| formula | space group | case | functional | result |
|---|---|---|---|---|
| ZnAlAsS | R3m | temperature: 900, carriers: electrons, doping: 19 | AMSET, without screening, in r²SCAN with spin-orbit coupling | AMSET-calculated electron mobility μe at 900 K 60 cm²/(V s); n-type Seebeck coefficient S (10¹⁹ cm⁻³, 900 K, AMSET) -250 μV K⁻¹; peak n-type thermoelectric power factor S²σ at 900 K from AMSET 7.3 μW/(cm K²) |
| hexagonal La3AgSnS7 | P63 | temperature: 900, carriers: electrons, doping: 19 | AMSET, without screening, in r²SCAN with spin-orbit coupling | AMSET-calculated electron mobility μe at 900 K 1 cm²/(V s); n-type Seebeck coefficient S (10¹⁹ cm⁻³, 900 K, AMSET) -556 μV K⁻¹; peak n-type thermoelectric power factor S²σ at 900 K from AMSET 3.4 μW/(cm K²) |
| cubic spinel cadmium indate | - | - | AMSET without the carriers' screening of phonons (r²SCAN's bands fitted to HSE06's, with spin-orbit coupling) | AMSET-calculated electron mobility μe at 900 K 29 cm²/(V s); peak n-type thermoelectric power factor S²σ at 900 K from AMSET 3.2 μW/(cm K²); n-type Seebeck coefficient S (10¹⁹ cm⁻³, 900 K, AMSET) -242 μV K⁻¹; ZT at optimal n-type doping (T = 900 K, assumed κL) 0.23; second-best-axis μn at 900 K computed with AMSET 29 cm²/(V s); inverse electron lifetime due to polar phonons in the impurity-free crystal at 900 K 244.7 per ps |
| rhombohedral NaInCl3 | R3 | - | AMSET without the carriers' screening of phonons (r²SCAN's bands fitted to HSE06's, with spin-orbit coupling) | AMSET-calculated electron mobility μe at 900 K 0.0 cm²/(V s); peak n-type thermoelectric power factor S²σ at 900 K from AMSET 0.5 μW/(cm K²); n-type Seebeck coefficient S (10¹⁹ cm⁻³, 900 K, AMSET) -535 μV K⁻¹; ZT at optimal n-type doping (T = 900 K, assumed κL) 0.05; second-best-axis μn at 900 K computed with AMSET 0.0 cm²/(V s); inverse electron lifetime due to polar phonons in the impurity-free crystal at 900 K 2919.9 per ps |